First-principles data

crystal, case, theory, remark, result
indium- and tungsten-doped TiO2 anatase (2 In and 1 W in place of titanium in 8 formula units), "relaxed to zero stress, lowest-energy configuration sampled, SG P1, axes as in ideal anatase, a ≤ b", PBEsol on r2SCAN+rVV10 geometries, not checked against measurements, mean Born effective charge of Ti along a 6.18 e; mean Born effective charge of Ti along b 5.94 e; mean Born effective charge of Ti along c 5.09 e; mean Born effective charge of In along a 3.91 e; mean Born effective charge of In along b 4.07 e; mean Born effective charge of In along c 3.83 e
Ruddlesden-Popper Sr2TiO4 with 2 Al for Ti and 1 O vacancy in 4 formula units, "lowest arrangement found, stress-free, space group Cmmm, the ideal Ruddlesden-Popper cell's axes a ≤ b", PBEsol on r2SCAN+rVV10 geometries, not checked against measurements, mean Born effective charge of Ti along a 7.10 e; mean Born effective charge of Ti along b 7.09 e; mean Born effective charge of Ti along c 4.58 e; mean Born effective charge of O along a -2.61 e; mean Born effective charge of O along b -2.53 e; mean Born effective charge of O along c -2.40 e
RP-phase Sr3Ti2O7 co-doped with 1 La at the Sr site and 1 Sc at the Ti site per 2 f.u., "lowest arrangement found, stress-free, space group P1, the ideal Ruddlesden-Popper cell's axes a ≤ b", PBEsol on r2SCAN+rVV10 geometries, not checked against measurements, mean Born effective charge of Ti along a 6.41 e; mean Born effective charge of Ti along b 6.38 e; mean Born effective charge of Ti along c 5.23 e; mean Born effective charge of Sc along a 5.04 e; mean Born effective charge of Sc along b 5.03 e; mean Born effective charge of Sc along c 4.40 e
rutile TiO2 with 1 Hf for Ti in 8 formula units, "(110) film clamped to the lattice of IrO2, space group Imm2, the ideal rutile cell's axes a ≤ b", PBEsol on r2SCAN+rVV10 geometries, not checked against measurements; functionals give different space groups; for one orientation of the dopants, mean Born effective charge of Ti along a 6.36 e; mean Born effective charge of Ti along b 6.36 e; mean Born effective charge of Ti along c 6.73 e; mean Born effective charge of Hf along a 6.09 e; mean Born effective charge of Hf along b 6.09 e; mean Born effective charge of Hf along c 6.80 e
anatase-type TiO2, "(100) film at -0.5% biaxial strain, space group Imma, the ideal anatase cell's axes", PBEsol on r2SCAN+rVV10 geometries, not checked against measurements, mean Born effective charge of Ti along a 6.50 e; mean Born effective charge of Ti along b 6.63 e; mean Born effective charge of Ti along c 5.73 e; mean Born effective charge of O along a -3.25 e; mean Born effective charge of O along b -3.32 e; mean Born effective charge of O along c -2.86 e
"TiO2 (rutile phase, 8-f.u. supercell, 4 Ti replaced with Hf)", "SQS, no configurational averaging, zero stress, space group: Cm, axes: ideal rutile cell, a ≤ b", PBEsol on r2SCAN+rVV10 geometries, not checked against measurements, mean Born effective charge of Ti along a 5.60 e; mean Born effective charge of Ti along b 5.60 e; mean Born effective charge of Ti along c 6.93 e; mean Born effective charge of Hf along a 5.70 e; mean Born effective charge of Hf along b 5.70 e; mean Born effective charge of Hf along c 6.62 e
Sr-doped rutile TiO2 with 1 Sr replacing Ti and 2 interstitial H per 8 formula units, "most stable of the configurations tested, unstressed, monoclinic Cm, axes as in ideal rutile with a ≤ b", PBEsol on r2SCAN+rVV10 geometries, not checked against measurements; the rutile cell is partly reconstructed, mean Born effective charge of Ti along a 5.24 e; mean Born effective charge of Ti along b 5.59 e; mean Born effective charge of Ti along c 6.11 e; mean Born effective charge of Sr along a 2.52 e; mean Born effective charge of Sr along b 2.72 e; mean Born effective charge of Sr along c 2.91 e
perovskite SrTiO3 with 3 La for Sr and 3 Al for Ti in 8 formula units, "one quasi-random cell, stress-free, space group P1, pseudocubic axes a ≤ b ≤ c", PBEsol on r2SCAN+rVV10 geometries, not checked against measurements, mean Born effective charge of Ti along a 6.53 e; mean Born effective charge of Ti along b 6.71 e; mean Born effective charge of Ti along c 5.99 e; mean Born effective charge of Al along a 3.27 e; mean Born effective charge of Al along b 3.25 e; mean Born effective charge of Al along c 3.89 e
rutile TiO2 with 1 Nd for Ti and 1 Ta for Ti in 8 formula units, "lowest arrangement found, stress-free, space group P1, the ideal rutile cell's axes a ≤ b", PBEsol on r2SCAN+rVV10 geometries, not checked against measurements; functionals give different forms of the rutile cell, mean Born effective charge of Ti along a 5.48 e; mean Born effective charge of Ti along b 5.38 e; mean Born effective charge of Ti along c 6.59 e; mean Born effective charge of Nd along a 4.21 e; mean Born effective charge of Nd along b 4.23 e; mean Born effective charge of Nd along c 5.30 e
perovskite (SrTiO3)_8 containing 2 Sr-site Y and 2 Ti-site Al, "SQS, no configurational averaging, zero stress, space group: P1, pseudocubic axes: a ≤ b ≤ c", PBEsol on r2SCAN+rVV10 geometries, not checked against measurements, mean Born effective charge of Ti along a 6.42 e; mean Born effective charge of Ti along b 6.58 e; mean Born effective charge of Ti along c 6.28 e; mean Born effective charge of Al along a 3.88 e; mean Born effective charge of Al along b 3.00 e; mean Born effective charge of Al along c 3.88 e
"TiO2 (rutile phase, 8-f.u. supercell, 1 Ti replaced with Zr)", "P1 phase, epitaxially strained in the (101) plane to match SnO2, axes of the ideal rutile parent cell", PBEsol on r2SCAN+rVV10 geometries, not checked against measurements; for one orientation of the dopants, mean Born effective charge of Ti along a 5.46 e; mean Born effective charge of Ti along b 5.40 e; mean Born effective charge of Ti along c 7.27 e; mean Born effective charge of Zr along a 5.61 e; mean Born effective charge of Zr along b 5.94 e; mean Born effective charge of Zr along c 7.25 e
Y-doped rutile TiO2 with 2 Y replacing Ti and 1 O vacancy per 8 formula units, "+2% biaxially strained (001) film, most stable arrangement identified, orthorhombic Imm2, axes as in ideal rutile, taking a ≤ b", PBEsol on r2SCAN+rVV10 geometries, not checked against measurements, mean Born effective charge of Ti along a 5.12 e; mean Born effective charge of Ti along b 5.12 e; mean Born effective charge of Ti along c 5.93 e; mean Born effective charge of Y along a 3.97 e; mean Born effective charge of Y along b 3.97 e; mean Born effective charge of Y along c 4.77 e
yttrium- and tungsten-doped TiO2 anatase (2 Y and 1 W in place of titanium in 8 formula units), "relaxed to zero stress, lowest-energy configuration sampled, SG P1, axes as in ideal anatase, a ≤ b", PBEsol on r2SCAN+rVV10 geometries, not checked against measurements; the anatase cell is partly reconstructed, mean Born effective charge of Ti along a 6.02 e; mean Born effective charge of Ti along b 5.93 e; mean Born effective charge of Ti along c 4.62 e; mean Born effective charge of Y along a 4.28 e; mean Born effective charge of Y along b 4.59 e; mean Born effective charge of Y along c 4.55 e
perovskite SrTiO3:Ca (4 Ca_Sr per 8 f.u.), "one quasi-random cell, (001) film at -2% biaxial strain, space group P42mc, pseudocubic axes a ≤ b", PBEsol on r2SCAN+rVV10 geometries, not checked against measurements; for one orientation of the dopants, mean Born effective charge of Ti along a 6.67 e; mean Born effective charge of Ti along b 6.67 e; mean Born effective charge of Ti along c 5.11 e; mean Born effective charge of O along a -3.06 e; mean Born effective charge of O along b -3.06 e; mean Born effective charge of O along c -2.58 e
aluminum- and phosphorus-doped TiO2 anatase (1 Al and 1 P in place of titanium in 8 formula units), "relaxed to zero stress, lowest-energy configuration sampled, SG P1, axes as in ideal anatase, a ≤ b", PBEsol on r2SCAN+rVV10 geometries, not checked against measurements, mean Born effective charge of Ti along a 6.04 e; mean Born effective charge of Ti along b 5.47 e; mean Born effective charge of Ti along c 5.13 e; mean Born effective charge of Al along a 3.78 e; mean Born effective charge of Al along b 3.39 e; mean Born effective charge of Al along c 3.26 e
perovskite (SrTiO3)_8 containing 1 Sr-site La and 1 Ti-site Al, "SQS, no configurational averaging, zero stress, space group: P1, pseudocubic axes: a ≤ b ≤ c", PBEsol on r2SCAN+rVV10 geometries, not checked against measurements, mean Born effective charge of Ti along a 6.83 e; mean Born effective charge of Ti along b 6.90 e; mean Born effective charge of Ti along c 6.93 e; mean Born effective charge of Al along a 3.99 e; mean Born effective charge of Al along b 3.96 e; mean Born effective charge of Al along c 3.95 e
perovskite SrTiO3 with 3 Ba for Sr in 4 formula units, "lowest arrangement found, (001) film clamped to the lattice of SrRuO3, space group P4mm, pseudocubic axes a ≤ b", PBEsol on r2SCAN+rVV10 geometries, not checked against measurements; for one orientation of the dopants, mean Born effective charge of Ti along a 7.04 e; mean Born effective charge of Ti along b 7.04 e; mean Born effective charge of Ti along c 5.46 e; mean Born effective charge of O along a -3.25 e; mean Born effective charge of O along b -3.25 e; mean Born effective charge of O along c -2.76 e
anatase TiO2 with 2 Pb for Ti and 2 O vacancies in 8 formula units, "lowest arrangement found, stress-free, space group P-1, the ideal anatase cell's axes a ≤ b", GGA-PBEsol, not checked against measurements; the anatase cell is probably only metastable, mean Born effective charge of Ti along a 5.19 e; mean Born effective charge of Ti along b 4.75 e; mean Born effective charge of Ti along c 5.51 e; mean Born effective charge of Pb along a 3.51 e; mean Born effective charge of Pb along b 3.00 e; mean Born effective charge of Pb along c 3.53 e
"TiO2 (rutile phase, 8-f.u. supercell, 1 Ti replaced with Hf)", "(001) epilayer, in-plane strain ε∥ = +2%, space group C2, rutile prototype axes a ≤ b", PBEsol on r2SCAN+rVV10 geometries, not checked against measurements, mean Born effective charge of Ti along a 5.64 e; mean Born effective charge of Ti along b 5.64 e; mean Born effective charge of Ti along c 7.33 e; mean Born effective charge of Hf along a 5.70 e; mean Born effective charge of Hf along b 5.70 e; mean Born effective charge of Hf along c 7.09 e
12-formula-unit rutile TiO2 cell containing 3 Sc in place of Ti and 1 more in interstitial positions, "lowest-energy config. found, stress = 0, SG P1, ideal rutile axes, a ≤ b", PBEsol on r2SCAN+rVV10 geometries, not checked against measurements; the rutile cell can't hold a distortion that may lower it, mean Born effective charge of Ti along a 5.07 e; mean Born effective charge of Ti along b 5.58 e; mean Born effective charge of Ti along c 6.23 e; mean Born effective charge of Sc along a 3.94 e; mean Born effective charge of Sc along b 4.10 e; mean Born effective charge of Sc along c 4.82 e
perovskite SrTiO3:Mg (1 Mg_Sr per 8 f.u.), "stress-free, space group Amm2, pseudocubic axes a ≤ b ≤ c", PBEsol on r2SCAN+rVV10 geometries, not checked against measurements, mean Born effective charge of Ti along a 6.96 e; mean Born effective charge of Ti along b 6.21 e; mean Born effective charge of Ti along c 6.21 e; mean Born effective charge of O along a -3.13 e; mean Born effective charge of O along b -2.92 e; mean Born effective charge of O along c -2.92 e
La-doped rutile TiO2 with 2 La replacing Ti and 1 O vacancy per 8 formula units, "most stable arrangement found, (110)-oriented film, +2% in-plane biaxial strain, P1 symmetry, axes of the ideal rutile cell, a ≤ b", PBEsol on r2SCAN+rVV10 geometries, not checked against measurements; the rutile cell is partly reconstructed; for one orientation of the dopants, mean Born effective charge of Ti along a 4.69 e; mean Born effective charge of Ti along b 4.80 e; mean Born effective charge of Ti along c 5.54 e; mean Born effective charge of La along a 4.19 e; mean Born effective charge of La along b 4.38 e; mean Born effective charge of La along c 4.75 e
perovskite SrTiO3:Hf (1 Hf_Ti per 4 f.u.), "(110) layer biaxially strained by +2%, P1 space group, pseudocubic a axis no longer than b", PBEsol on r2SCAN+rVV10 geometries, not checked against measurements; for one orientation of the dopants, mean Born effective charge of Ti along a 6.44 e; mean Born effective charge of Ti along b 6.40 e; mean Born effective charge of Ti along c 5.92 e; mean Born effective charge of O along a -2.98 e; mean Born effective charge of O along b -2.97 e; mean Born effective charge of O along c -2.88 e
BaTiO3 perovskite with 2 Y on Ti sites and 1 oxygen vacancy per 8 f.u., "lowest-energy config. found, stress = 0, SG P1, pseudocubic a ≤ b ≤ c", PBEsol on r2SCAN+rVV10 geometries, not checked against measurements, mean Born effective charge of Ti along a 5.39 e; mean Born effective charge of Ti along b 5.40 e; mean Born effective charge of Ti along c 4.83 e; mean Born effective charge of O along a -2.76 e; mean Born effective charge of O along b -2.76 e; mean Born effective charge of O along c -2.67 e